Computed values

Ge, substitutional magnesium atom, lattice parameters fixed at measured values, defect charge -1, total spin 1/2, approximate point group Cs; r2SCAN on HSE06 geometries (remark: not fully relaxed; probably depends on the cell's size; sensitive to the k-mesh); spin population summed over all Ge atoms 0.94 electrons; spin population summed over all Mg atoms 0.06 electrons
WF6 adsorbed on the clean InAs(110) surface, intact molecule, surface coverage 0.64 nm^-2; RPBE-D3//r2SCAN+rVV10 (remark: the same calculation in r2SCAN+rVV10 missed its lab check); E_ad (negative values indicate attraction to the surface) -0.32 eV
alpha-cristobalite SiO2 (101) surface carrying 4.9 × 10¹⁴ single silanols/cm², band of the O-H stretch of hydrogen-bonded OH bonded to Si (one mode per cell) at the reacting site after the step B-O-H* + HfCl4 → B-O-HfCl3* + HCl (earlier: BCl3 binds at O-H and loses Cl as HCl, then H2O replaces the grafted group's Cl with OH, releasing HCl (twice)), 1.6 nm² per periodic cell; GGA-PBEsol (remark: not checked against measurements; the product may have lower forms); surface-normal component of the infrared intensity per cell 280 km/mol
bare Ir(111) surface, ordered monolayer of the thiol C11H25NS (R-SH → RS* + ½ H2, R = 11-aminoundecyl), 5.24 molecules/nm², 1 per cell; rev-vdW-DF2 (remark: not checked against measurements); WF of the uncoated surface 5.79 eV
the reaction acac* → CH3C(O)CC(CH3)O* + H* on Co/Si-terminated CoSi2(110), acac: acetylacetonate; r2SCAN+rVV10//rev-vdW-DF2 (remark: not checked against measurements; the surface itself rearranges); ΔE_r (each adsorbed species calculated separately) 0.15 eV
bare wurtzite ZnO(10-10), ligand transfer O* + GeF4 → O-GeF3* + F*, which hands F to a top Zn atom (originally bonded to 3 O), 1.34 nm² cell; rev-vdW-DF2//r2SCAN+rVV10 (remark: not checked against measurements; a higher saddle may lie on the way; the saddle covers only a later part of the step); reaction barrier with respect to the adsorbed reactant 0.69 eV; E_TS relative to the separated reactants -1.44 eV
TaI5 + PH3 → Ta(PH2)I4 + HI (gas-phase protonolysis); ωB97X-D3(BJ); entropy change of the reaction at 298 K and 1 bar 6.1 J/(mol K); ΔZPE of reaction -2.3 kJ mol⁻¹
substitutional Zr on the Ni site in amorphous Ni50Ta50, site average; RPBE on r2SCAN geometries (remark: not checked against measurements; a learned potential made the glass; only 2 sites gave a value); E_sub (vs. bulk Zr and bulk Ni) 1.17 eV
NbC [Fm-3m, No. 225], hafnium-on-niobium substitution; r2SCAN meta-GGA; Hf Bader charge 2.03 e; μ(Hf) 0 Bohr magnetons; relaxation volume 2.1 Å³; closest Hf-C contact 2.25 Å
single Cr atom on free-standing 1L 1H-MoS2 with one S vacancy in the upper face at ε = +4% (biaxial tension); HSE06+rVV10 on r2SCAN+rVV10 geometries (remark: the same calculation in r2SCAN+rVV10 missed its lab check; the top is a crossing of two electronic states); penetration transition-state energy vs. free atom -0.15 eV; transition-state energy of through-layer migration, adatom on the pristine layer as reference 1.73 eV
interstitial O atom in the subsurface layers of the Si/Ti-terminated Ti5Si3(0001) slab, 2.1 O/nm², most stable site at a depth of 2.15–4.3 Å; r2SCAN+rVV10 on rescaled rev-vdW-DF2 geometries (remark: the same calculation in rev-vdW-DF2 missed its lab check on pure metals; the slab may have a lower magnetic state); oxygen absorption energy from H2O gas with release of H2 gas (positive = endothermic) -3.67 eV; energy relative to adsorbed O -0.38 eV
the reaction Al(CH3)2ClF* → Al(CH3)2F* + Cl* on Al-terminated D023-ZrAl3(110); RPBE//rev-vdW-DF2 (remark: this method puts whole depositions too far uphill); ΔE_r (each adsorbed species calculated separately) 0.04 eV